{"compound": "Cd7Sn", "space_group": "P4/mmm", "method": "DFT (LDA)", "formation energy [eV atom⁻¹]": 0.04}
{"compound": "Mg3Zn3S5Te", "space_group": "P3m1", "method": "DFT (LDA)", "remark": "doubtful: it includes the strain energy of another functional's geometry", "formation energy [eV atom⁻¹]": -1.05}
{"compound": "ordered RbBa1.5Sr1.5", "space_group": "R3m", "method": "AM05", "formation energy [eV atom⁻¹]": 0.10}
{"compound": "ordered LiTa0.5Nb0.5O3", "space_group": "C2", "method": "MACE-MPA-0 (machine-learned potential)", "formation energy [eV atom⁻¹]": -2.71}
{"compound": "ordered K0.8Li0.2F", "space_group": "R-3m", "method": "WC", "formation energy [eV atom⁻¹]": -2.81}
{"compound": "V3NbC4", "space_group": "Cmmm", "method": "DFT-PBEsol", "remark": "doubtful: it includes the strain energy of another functional's geometry", "formation energy [eV atom⁻¹]": -0.52}
{"compound": "GaScAl2O6", "space_group": "Imm2", "method": "DFT (LDA)", "remark": "doubtful: it includes the strain energy of another functional's geometry", "formation energy [eV atom⁻¹]": -3.11}
{"compound": "Sn3Zn2S5", "space_group": "I4/mmm", "method": "DFT-PBEsol", "formation energy [eV atom⁻¹]": -0.44}
{"compound": "InScO3", "space_group": "C2/m", "method": "rSCAN", "formation energy [eV atom⁻¹]": -2.81}
{"compound": "ordered Sn0.25Si0.75O2", "space_group": "P3", "method": "DFT-r2SCAN", "remark": "doubtful: it includes the strain energy of another functional's geometry", "formation energy [eV atom⁻¹]": -2.63}
{"compound": "VNbAs2Cl2", "space_group": "P2/m", "method": "DFT (LDA)", "remark": "doubtful: it includes the strain energy of another functional's geometry", "formation energy [eV atom⁻¹]": -0.72}
{"compound": "CaCdSb", "space_group": "P-62m", "method": "PET-OMat-S (machine-learned potential)", "formation energy [eV atom⁻¹]": -0.55}